- gaseous InMe2(nPr), name: dimethyl(propyl)indium: ωB97X-D3(BJ) In Hirshfeld charge 0.57 e, Hirshfeld charge on each CH3 ligand -0.20 e, Hirshfeld charge on the propyl ligand -0.17 e
- gas-phase dissociative ionization e⁻ + Ga(tBu) → Ga⁺ + tBu + 2 e⁻: B2GP-PLYP-D3(BJ)//ωB97X-D3(BJ) (remark: not checked against measurements) thermochemical threshold at 0 K 8.15 eV